First-principles data

compound, case, theory, remark, result
amorphous In-Zn oxide (In:Zn = 2:1), "O atom (bonded to 4 In; 3.41 Å from the defect) at an O vacancy with one H 4.4 Å away (charge -1; as H on metal; the missing O was bonded to 2 In and 2 Zn; the metals nearest to the vacant site are In at 1.8 Å, In at 2.0 Å, Zn at 2.2 Å, Zn at 3.2 Å and In at 3.5 Å)", HSE06 on r2SCAN geometries, "such values missed their lab check; a learned potential made the glass; the structure isn't a minimum in HSE06; it may ionize in a larger cell; metals trap two of the electrons, and in HSE06 such forms are almost never as stable as charge +1; the sign means little, as η is near 1", ¹⁷O C_Q -1.77 MHz
reactant complex of the gas-phase abstraction Ru(PhEt)(chd) + F → Ru(cyclo[CH2CHCHCHCHCH])(PhEt) + HF, "doublet; PhEt: ethylbenzene, chd: 1,3-cyclohexadiene", r2SCAN-D4//ωB97X-D3(BJ), not checked against measurements, ΔH_298 with respect to the isolated reactants -258.7 kJ mol⁻¹
amorphous In-Ga oxide (In:Ga = 1:1), "O atom (bonded to 2 In and 2 Ga; 3.87 Å from the defect) at an O vacancy holding two H (charge 0; as two H on metals; the missing O was bonded to 3 In and 1 Ga; nearest metals In at 1.9 Å, In at 2.1 Å, Ga at 2.4 Å, In at 2.5 Å and In at 3.9 Å)", r2SCAN, "such values missed their lab check; a learned potential made the glass; the sign means little, as η is near 1", ¹⁷O C_Q -2.23 MHz; electric field gradient asymmetry parameter 0.95
"intermediate of the GaCl2(H2O)-OGa(OH)2(H2O) + F⁻ reaction (Ga–O cleavage, aqueous, Ga2O3 cluster model)", "3 further explicit waters, etchant at 1 mol/L, a path on which the metal first binds the new group; at this point: with the bond whole and a new group other than water on the metal", ωB97M-V/SMD//B3LYP-D4, -, Ga-O Wiberg bond order (bond to the leaving group) 0.54; intrinsic atomic orbital (IAO) charge on the Ga center 1.11 e; IAO partial charge of the leaving oxygen atom -0.84 e; Wiberg index of the Ga–F bond just formed 0.53